Simulation summary

B3 In1 N4 (space group No. 38), (010) in-plane biaxial strain of +1.5%
functional: DFT-HSE06
remark: doubtful: two programs disagree under PBEsol
m$_{e}$*: 0.79 m_e